Calculated properties

When Ag$_2$CuAsS$_4$ [I-4] is calculated with r²SCAN, the ω$_{max}$ is 373 cm-1, the highest longitudinal-optic mode frequency at the Brillouin zone centre is 363 cm-1, the average phonon frequency ⟨ω⟩ is 177 cm-1, the Debye characteristic temperature from the first moment of the phonon spectrum is 340 K, the largest phonon band gap is 34 cm-1 and the vibrational energy at 0 K is 32.9 meV per atom.
We ran r2SCAN+U on CoFeCrO4 [Imma] and found that its ω$_{max}$ is 701 cm-1, its average phonon frequency ⟨ω⟩ is 376 cm-1, its Debye characteristic temperature from the first moment of the phonon spectrum is 722 K, its largest phonon band gap is 0 cm-1, its vibrational energy at 0 K is 70.0 meV per atom and its specific heat at constant volume at 298 K is 0.569 J/(g K).
We ran r2SCAN+rVV10 on Sr$_6$TeSe$_3$S$_2$ [C2/m] and found that its ω$_{max}$ is 245 cm-1, its highest longitudinal-optic mode frequency at the Brillouin zone centre is 245 cm-1, its average phonon frequency ⟨ω⟩ is 128 cm-1, its Debye characteristic temperature from the first moment of the phonon spectrum is 246 K, its largest phonon band gap is 0 cm-1 and its vibrational energy at 0 K is 23.8 meV per atom.
When alpha-N [Pa-3] is calculated with r2SCAN+rVV10, the ω$_{max}$ is 2415 cm-1, the average phonon frequency ⟨ω⟩ is 454 cm-1, the Debye characteristic temperature from the first moment of the phonon spectrum is 870 K, the largest phonon band gap is 2318 cm-1, the vibrational energy at 0 K is 84.4 meV per atom and the specific heat at constant volume at 298 K is 1.47 J/(g K). Experimentally, N (Pa-3) has a Debye temperature of 68 K (solid, calorimetric, from heat capacity at 10-20 K, low-temperature modification).
We ran r²SCAN on Ca$_2$P$_2$O$_7$ [P2$_1$/c] and found that its ω$_{max}$ is 1218 cm-1 and its highest longitudinal-optic mode frequency at the Brillouin zone centre is 1218 cm-1.
When GaSe [C2/m] is calculated with r2SCAN+rVV10, the ω$_{max}$ is 313 cm-1, the average phonon frequency ⟨ω⟩ is 162 cm-1, the Debye characteristic temperature from the first moment of the phonon spectrum is 311 K, the largest phonon band gap is 20 cm-1, the vibrational energy at 0 K is 30.2 meV per atom and the specific heat at constant volume at 298 K is 0.316 J/(g K). In the lab, GaSe (hexagonal, P63/mmc) shows a Debye temperature of 190 K (0 K).
When Ba5Bi3 [P63/mcm] is calculated with r2SCAN+rVV10 (remark: may be too low, without LO-TO splitting), the ω$_{max}$ is 117 cm-1.
We ran r²SCAN on Ag$_2$AuF$_3$ [C2/m] (remark: has imaginary modes; may be too low, without LO-TO splitting) and found that its ω$_{max}$ is 405 cm-1.